{"formula": "LaSc4Ga5", "sg": "P4/mmm", "xc": "BEEF-vdW", "density of states N(E) averaged over approximately E_F ± 0.2 eV [states/eV per atom]": 0.512}
{"formula": "MgPt4PdSb", "sg": "P4/mmm", "case": "(001)-plane biaxial strain: +1.5%, cell clamped out of plane", "xc": "HSEsol", "density of states N(E) averaged over approximately E_F ± 0.2 eV [states/eV per atom]": 0.267}
{"formula": "CoPtNi2Al4", "sg": "I4mm", "xc": "PBEsol", "density of states N(E) averaged over approximately E_F ± 0.2 eV [states/eV per atom]": 0.607, "G_Hill [GPa]": 57.96, "E_Hill [GPa]": 157.3, "C11 [GPa]": 302.6, "C12 [GPa]": 76.99, "C13 [GPa]": 173.5}
{"formula": "TaSi3CGe3", "sg": "P3m1", "xc": "PBEsol", "density of states N(E) averaged over approximately E_F ± 0.2 eV [states/eV per atom]": 0.289}